CoSi (space group P213), interstitial I, most stable site, I takes a site of Si and pushes that atom out, I next to 6 Co and 7 Si, one Si atom moved from its own site to a site of Co, host Co displaced off the lattice sites by r²SCAN -> closest I-Co contact 2.41 Å, closest I-Si contact 2.77 Å, off-center displacement of I from the vacancy at the nearest ideal Si site 0.08 Å